GGA-PBEsol run on Mg2Al5 in I4/mmm, Hg substituting for Mg, 1 in 10 finished: cell length a = 2.903 Å, c-axis lattice parameter = 29.37 Å, average nearest-neighbor distance at the 12-coordinate dopant site = 2.971 Å, per-atom volume change ΔV/V_0 = 0.045 %
GGA-PBEsol run on (100)-oriented cubic germanium telluride surface, t_film = 18.0 Å finished: electron affinity χ = 3.86 eV; vs measured: GeTe (R3m): electron affinity = 4.2 eV (2e+20 carriers per cm³, from Al-Al2O3-GeTe junction, tunnelling)
rev-vdW-DF2 run on GeSb2S4 in No. 160, neutral Sb monovacancy (site 2 of 2), simulation box of 28 atoms finished: avg. 1NN radial relaxation around the defect (+ outward, − inward) = 0.073 Å, maximum host-atom displacement = 0.373 Å
SevenNet-0 (machine-learned potential) run on ordered LiTa0.5Nb0.5O3 in No. 107 finished: cell volume per atom = 12.9 Å^3/atom
PET-OMat-S (machine-learned potential) run on Mn9Cu3C2N in No. 164 finished: Hill-averaged shear modulus G_H = 38.77 GPa, aggregate Young's modulus Y (VRH) = 99.35 GPa, maximum zone-centre vibrational frequency of the computational cell = 680.9 cm-1, mixing energy relative to Mn3CuN and Mn3CuC in the Pm-3m structure = -2.028 meV/atom
DFT-LDA run on Hg6SeTe5 in Cm, (010) surface, 20.5 Å film (remark: doubtful: it includes the strain energy of another functional's geometry) finished: surface energy per unit area = 0.27 J/m^2
GGA-PBE run on YSc2In2N5 in No. 12 finished: calculated direct band gap = 1.506 eV
r²SCAN+D3(BJ) run on SiSSe in P3m1, sheet, 2 layers (remark: doubtful) finished: electron affinity χ = 5.42 eV
GGA-PBE run on Ir3Te4Se4 in No. 2, S atom occupying a Se lattice site (3-fold site), 1 in every 12 substituted (remark: doubtful: it includes the strain energy of another functional's geometry) finished: substitution energy = 0.07 eV
GGA-PBEsol run on LiCuBr2 in Pmn21, (100) surface, 8.0 Å film finished: nearest-neighbor distance averaged over all atoms = 2.389 Å, film thickness measured between the outermost atomic centers = 6.481 Å, shortest nearest-neighbor distance = 2.320 Å
SevenNet-0 (machine-learned potential) run on YGaPb in No. 189 finished: lowest zone-center optical phonon frequency (negative if imaginary) = 33.15 cm-1
PBE+D3(BJ) run on LiMgAs in P4/nmm, (100) surface, 7.9 Å film finished: ionization potential (IP) = 3.42 eV